Calculated properties

[LC-ωPBE-D3(BJ)/SMD//B3LYP-D4] aqueous-phase Si–N bond scission by F⁻/NH4⁺ in the SiN_x model cluster Si(NH2)(OH)2-NHSiH3, associative reaction path, 1 M etchant as a preformed complex, 3 added explicit waters (remark: this method missed its lab check): Gibbs free energy of association of the separated reactants into the reactant complex at 25 °C = 20.3 kJ mol⁻¹, Gibbs free energy change at 25 °C from the separated reactants to transition state 1 (Si-F bond-forming step) = 44.7 kJ mol⁻¹, Gibbs free energy at 25 °C of adduct intermediate Int1 referenced to the infinitely separated reactants = 33.9 kJ mol⁻¹, ΔG of TS2 vs. separated reactants (H transfer, 25 °C) = 44.7 kJ mol⁻¹, ΔG of the second intermediate vs. separated reactants (adduct, 25 °C) = 22.9 kJ mol⁻¹, G(TS3, Si-N breaking + H transfer) − G(separated reactants) at 25 °C = 35.4 kJ mol⁻¹
[r²SCAN molecular dynamics] β-Si3N4(0001), bare and reconstructed, one impact of a neutral 25 eV Ar atom, normal incidence, aim offset 0.1 Å from the highest Si atom, miss distances 0.10 Å from Si 0.6 Å under the top and 1.66 Å from N at the top, slab 0 K (remark: not checked against measurements; one trajectory, not a mean): E_kin(reflected Ar) = 2.31 eV, E_f/Ei of the scattered Ar = 9.2 %, exit angle of the scattered Ar from the surface normal = 17 deg, lab-frame scattering angle of reflected Ar w.r.t. its incident direction = 163 deg
[HISS] C substituting for O near the a-HfO2/a-InGaZnO4 interface, a-InGaZnO4 side of interface 2, d = 1.0 Å (remark: one site in one model; one charge is only metastable; the glass itself may hold the carrier; the same calculation in HSE06 missed its lab check): +4/-2 trap level above the valence band edge of amorphous InGaZnO4 = 3.89 eV, 0/-1 trap level above the valence band edge of amorphous InGaZnO4 = 3.88 eV, -1/-2 trap level above the valence band edge of amorphous InGaZnO4 = 3.75 eV
[ωB97X-D3(BJ)] gaseous SbCl3(NMe3), name: trichloro(trimethylamine)antimony: Sb partial atomic charge (Hirshfeld) = 0.45 e, least positive Hirshfeld charge at a single Cl center = -0.25 e, most positive chlorine Hirshfeld atomic charge = -0.17 e, total Hirshfeld charge on trimethylamine (NMe3) = 0.16 e
[r²SCAN ΔSCF on r²SCAN+rVV10 geometries] MgO(100) (clean surface), surface Mg atom (bonded to 5 O, and to N of the adsorbate; 0.1 Å above the adsorbate-free surface's top heavy atom; Mg-O 2.03 to 2.31 Å, Mg-adsorbate N 2.45 Å) beside intact adsorbed W(NtBu)2(NMe2)2, adsorption density 0.57 nm⁻² (remark: its lab check passed, but had no case like this): magnesium 2p3/2 core-electron binding energy shift (ΔCEBE) from the same level in the substrate = 0.63 eV, Mg 2p3/2 initial-state shift vs. the substrate line = 0.61 eV, final-state contribution to the Mg 2p3/2 core-level shift relative to the substrate peak = 0.02 eV
[ωB97M-V/C-PCM//B3LYP-D4 with no outer waters] reaction of [Rh(H2O)6]³⁺ with NH3 in water to yield [Rh(NH3)(H2O)5]³⁺ and H2O (remark: the same calculation in ωB97M-V/SMD missed its lab check): binding constant expressed as log10 K at 25 °C = 16.0
[HSE06 on r²SCAN geometries] amorphous oxide with a metal composition of In:Ga:Zn = 1:1:4, O atom (bonded to 1 In, 1 Ga and 1 Zn; to 1 In, 2 Ga and 1 Zn without the defect; 2.95 Å from the defect) at interstitial H (charge +1; as a hydroxyl; nearest metals Zn at 2.4 Å, Ga at 2.4 Å, Zn at 2.6 Å, In at 2.7 Å and Ga at 3.3 Å) (remark: such values missed their lab check; a learned potential made the glass; includes a lasting rearrangement of the glass): NQCC C_Q for ¹⁷O = 4.51 MHz
[HSE06 on r²SCAN geometries] amorphous In-Ga oxide (In:Ga = 2:1), O atom (bonded to 2 In and 1 Ga; 3.21 Å from the defect) at an O vacancy (charge 0; the missing O was bonded to 1 In and 2 Ga; nearest metals Ga at 1.5 Å, In at 2.1 Å, Ga at 2.1 Å, In at 3.0 Å and In at 3.5 Å) (remark: such values missed their lab check; a learned potential made the glass): NQCC C_Q for ¹⁷O = 5.58 MHz